{"compound": "wurtzite GaN", "space_group": "P63mc", "system": "In on Ga's site next to Sn on Ga's site, charge +1, atom: In with 4 N at 2.09 to 2.13 Å, part of the defect", "method": "PBEsol ΔSCF on r²SCAN geometries", "remark": "such values missed their lab check, which had only other elements", "ΔE_B(In 3d) relative to In_Ga (q = 0) [eV]": 0.44}
{"compound": "CH3CHI adsorbed on Mo(110) precovered with 10.7 CO per nm²", "system": "1.12 nm² cell", "method": "RPBE//rev-vdW-DF2", "remark": "the same calculation in rev-vdW-DF2 missed its lab check on clean surfaces; the layer rearranges into a higher form than its reference, and a lower one may exist; an adsorbed state may be short-lived", "formation energy E_f with respect to gaseous CH4, HI and H2 [eV]": 4.66}
{"compound": "one adsorbed Co atom on an Pt(100) substrate", "method": "transition-state theory on r²SCAN+rVV10", "remark": "this method missed its lab check on barriers", "single-path hopping rate in the most favourable direction at 25 °C [s⁻¹]": 9e-06, "single-path hopping rate in the most favourable direction at 100 °C [s⁻¹]": 0.033, "single-path hopping rate in the most favourable direction at 250 °C [s⁻¹]": 370, "single-path hopping rate in the most favourable direction at 400 °C [s⁻¹]": 67000}
{"compound": "a shorted capacitor of wurtzite ZnO (0001) between WSi2(110) electrodes", "system": "8 cation planes thick, tetragonal WSi2 strained to fit the film, abrupt single-domain model, planes counted from the interface that the polarization points away from", "method": "r²SCAN+rVV10", "remark": "not checked against measurements; the electrode is strained by up to 5.8%", "cation ⟨q_Bader⟩ in cation layer 7 [e]": 1.26, "cation ⟨q_Bader⟩ in cation layer 8 [e]": 1.00}
{"compound": "gaseous C2H2", "system": "name: acetylene", "method": "binary-encounter-Bethe (BEB) theory on G0W0 levels//ωB97X-D3(BJ)", "remark": "not checked against measurements", "total electron-impact ionization cross section at 100 eV [Å²]": 4.43, "total electron-impact ionization cross section at 200 eV [Å²]": 3.49, "total electron-impact ionization cross section at 500 eV [Å²]": 2.03, "total electron-impact ionization cross section at 1000 eV [Å²]": 1.23}
{"compound": "reaction Co(iPr-amd)2* → Co(iPr-amd)* + iPr-amd* on Co/Si-terminated CoSi(100) precovered with 10.2 H per nm²", "system": "1.56 nm² cell, iPr-amd: N,N'-diisopropylacetamidinate", "method": "harmonic transition-state theory on RPBE//rev-vdW-DF2", "remark": "close to its periodic image, so may depend on the cell's size; only an estimate, as no saddle converged; may be too fast, as any rise to the separated fragments isn't counted; may be bound too weakly, as this method favours another spin; the reactant is unbound in this method, so this means little", "lg(k_fwd/s⁻¹) at 200 °C": 13.0, "lg(k_fwd/s⁻¹) at 300 °C": 13.1, "lg(k_fwd/s⁻¹) at 400 °C": 13.1}
{"compound": "amorphous In-Ga-Zn-O (In:Ga:Zn = 2:3:1)", "system": "O atom (bonded to 2 Ga and 1 Zn; 3.17 Å from the defect) at an O vacancy with one H 4.2 Å away (charge -1; as H on metal; the missing O was bonded to 2 In and 2 Ga; the metals nearest to the vacant site are In at 1.6 Å, Zn at 1.8 Å, Ga at 1.9 Å, Ga at 3.1 Å and Ga at 3.6 Å)", "method": "LAK on r²SCAN geometries", "remark": "such values missed their lab check; a learned potential made the glass; it may ionize in a larger cell; metals trap two of the electrons, and in HSE06 such forms are almost never as stable as charge +1", "¹⁷O quadrupole coupling constant (C_Q) [MHz]": 5.28}
{"compound": "cubic BN (F-43m) with Si/(Si+N) = 1.56% (1.3×10²¹ cm⁻³)", "system": "periodic array of neutral dopants, at the undoped r2SCAN lattice, site symmetry 3m, no spin-orbit coupling", "method": "r2SCAN", "remark": "not checked against measurements; another form is close in energy, and other methods may prefer it; other states lie between the host-like edges", "calculated ΔE_g on doping (host-like band edges) [eV]": 0.177}
{"compound": "β-gallium oxide", "system": "Zr–vacancy complex (Zr_{Ga}–V_{Ga}), on the Ga site with 4 O neighbours at a mean 1.84 Å and the Ga site with 4 O neighbours at a mean 1.84 Å, net spin 2 μB at charge +2 and 1 μB at charge +1", "method": "DD-r²SCAN + one-dimensional multiphonon theory with HSE06 coupling", "remark": "the same atoms are lower as another defect; one charge is never the lowest (negative U); the pair isn't bound at some charges; the carrier changes its orbital on the way; one vibration describes it poorly; from an extrapolated curve; other routes probably dominate; such values missed their lab check badly, and real capture can be far faster", "direct multiphonon electron capture cross-section at room temperature, charge state +2 [cm²]": 4.4e-18}
{"compound": "hydroxylated wurtzite ZnO(0001), with 5.6 bridging OH per nm²", "system": "C atom (in C2H5OZn; bonded to 2 H, O and C) of the adsorbed product of the step O-ZnEt* + N2O → O-Zn(OEt)* + N2 (earlier: ZnEt2 binds at O-H and loses Et as C2H6), coverage 0.92 per nm²", "method": "r²SCAN ΔSCF on r²SCAN+rVV10 geometries", "remark": "not checked against measurements; the slab has an unscreened polarization field; the product may have lower forms", "ΔBE(C 1s) relative to the C bonded to 3 H and C in gaseous diethylzinc [eV]": -1.10, "initial-state part of the C 1s shift (relative to C bonded to 3 H and C in gaseous ZnEt2) [eV]": 0.04, "final-state (screening) part of the C 1s shift relative to C bonded to 3 H and C in gaseous ZnEt2 [eV]": -1.14}
{"compound": "anatase TiO2 with 4 V for Ti and 1 Ti vacancy in 16 formula units", "system": "lowest arrangement found, stress-free, space group C2, the ideal anatase cell's axes a ≤ b, single domain at 0 K and fixed strain", "method": "r²SCAN+rVV10 with PBEsol's Born charges and ε∞", "remark": "this method missed its lab check; the cell is polar, so this may be a frozen ferroelectric's response", "smallest eigenvalue of the static dielectric tensor": 24.9, "middle eigenvalue of ε_static": 99.7, "maximum static dielectric eigenvalue ε_max": 105}
{"compound": "gaseous Pt(CO)2(py)⁻", "system": "doublet, in loosely held pieces, anion of: dicarbonyl(pyridine)platinum", "method": "ωB97X-D3(BJ)", "Hirshfeld partial charge on platinum [e]": -0.20, "Hirshfeld spin population ρ_spin(Pt)": 0.12}